Calculated properties

2H delafossite copper gallium oxide | GGA-PBE | calculated band gap 0.76 eV; vs measured: CuGaO2 (delafossite): optical gap = 3.6 eV (direct absorption edge)
HfZrCl8 (P-1), (2,2) superlattice | HSE06@PBE | calculated band gap 5.22 eV
CdHgSSe (R3m) | AM05 | calculated band gap 0.00 eV
BiSbSe3, 2D sheet, bilayer, parallel stacking, Se over Sb | PBE+D4 | calculated band gap 0.45 eV
HfZrGeSiS2 (Pmm2), 1 + 1 superlattice | HSE | calculated band gap 0.00 eV
Ti2Pt2GeSi (P-4m2) | r2SCAN0 | calculated band gap 2.48 eV
AlInN2 (R-3m) | GGA-PBE | calculated band gap 1.69 eV; vs measured: Al0.5In0.5N (alloy, wurtzite, P63mc): optical gap = 2.56 eV (film, sputtered on sapphire, degenerate n-type 10^20-10^21 cm-3, Burstein-Moss shifted)
Li2CuHgSb2 (P3m1), (2,2) superlattice | GGA-PBEsol | calculated band gap 0.00 eV
Pb2SiGeC4 (P3m1), (1,1) superlattice | GGA-PBE | calculated band gap 0.35 eV
Cd2SSe (C2/m) | PW91 | calculated band gap 0.22 eV
cadmium(II) iodide, 2D sheet, parallel-stacked bilayer with I directly above non-interfacial I | r²SCAN | calculated band gap 2.80 eV
La2Te2BrCl (P2_1/c), (2,2) superlattice | HSE | calculated band gap 1.51 eV
ThBi3 (Pm-3m) | GGA-PBEsol | calculated band gap 0.00 eV
TaNb2C3 (Cm) | WC | calculated band gap 0.00 eV
Pd2Fe2CoPtNi2 (Pmmm), 2 + 2 superlattice | GGA-PBE | calculated band gap 0.00 eV
zirconium monochloride, 2D sheet | LDA | calculated band gap 0.00 eV